First-principles data

Cs₂LiInI₆ [P4/mmm] by MACE-MPA-0 (machine-learned potential) (remark: doubtful: it relaxed to a cell whose proportions differ from the given one's by over 8%) => arithmetic mean of the Voigt and Reuss shear moduli 5.21 GPa, VRH-averaged elastic modulus E 13.46 GPa, elastic stiffness coefficient c11 29.90 GPa, elastic stiffness coefficient c12 7.88 GPa, elastic stiffness coefficient c13 6.29 GPa, elastic stiffness coefficient c33 9.98 GPa
Al3NPAs [P3m1] by HSE03 => theoretical energy gap 0.00 eV